First-principles data

formula & space group & functional & remark & result \\
\hline
cubic Co3Ga & Pm-3m & r²SCAN & - & largest atomic moment 1.80 μB; magnetisation 1.26 T; size of the spin polarisation at Fermi level 67 % \\
tetragonal Cs3NiF5 & P4/mmm & r2SCAN+U & - & largest atomic moment 1.74 μB; magnetisation 0.00 T; lead of parallel spins over the best other order -36 meV per magnetic atom \\
orthorhombic MnBO3 & Pnma & r2SCAN+U & - & volume 9 Å³/atom \\
triclinic PtBrCl & P-1 & HSE & - & computed band gap 2.2 eV \\
tetragonal Ca4Mn3RuSi4 & P-4m2 & r²SCAN & the magnetic order is undecided & largest atomic moment 3.71 μB; magnetisation 0.13 T; size of the spin polarisation at Fermi level 3 %; lead of parallel spins over the best other order -199 meV per magnetic atom \\
orthorhombic K2Ag2ZrTe4 & C222 & HSE & - & computed band gap 2.0 eV \\
orthorhombic La3Cr3O8 & Pmmm & r²SCAN & - & magnetic moment 0.0 μB/atom \\
K2PdCl5 & P4/mmm & HSEsol & - & density 2.67 g/cm³ \\